Calculated properties

Crystal & Symmetry & Case & Functional & Remark & Result \\
\hline
Cu$_2$AgNi & I$\bar{4}$m2, #119 & - & DFT (PBEsol) & - & Debye characteristic temperature from elastic data 326.9 K \\
MgCuAgSiSe$_4$ & I$\bar{4}$, #82 & - & DFT (PBEsol) & - & directional harmonic mean hole mass ⟨1/m$_h$*⟩⁻¹ 0.281 m_e; G$_H$ 19.04 GPa; E$_{VRH}$ 51.84 GPa; elastic constant C$_{11}$ 80.90 GPa; elastic constant C$_{12}$ 57.20 GPa \\
AlScN$_2$ & R$\bar{3}$m, #166 & under uniaxial strain of -2.4% in the [11$\bar{2}$0] direction, other dimensions fixed & r²SCANh & - & theoretical minimum direct energy gap 3.728 eV \\
Mg$_5$SrAs$_4$ & P$\bar{3}$m1, #164 & - & r²SCAN0 & - & theoretical minimum direct energy gap 2.927 eV \\
Ni$_4$AuPdRh$_2$Ge$_4$ & I4mm, #107 & - & rev-vdW-DF2 & - & DOS within ~0.4 eV of E$_F$ 0.322 states/eV per atom \\
Zn$_3$BeTe$_4$ & P$\bar{4}$3m, #215 & -0.75% (111) biaxial strain & PBEsol+D3(BJ) & - & wavenumber of the lowest-lying optical phonon at the Brillouin zone centre (negative if imaginary) 51.14 cm-1; direction-averaged optical dielectric constant 8.596; direction-averaged n(0) 2.932; birefringence Δn (n$_e$ − n$_o$) 0.016 \\
InGaNBi & Pmn21 & - & PBEsol+D3(BJ) & doubtful: it includes the strain energy of another functional's geometry & formation energy per atom 0.15 eV per atom \\
SnIn$_2$BeAs$_2$P$_2$ & C2, #5 & - & HISS+SOC & - & theoretical band gap 1.67 eV \\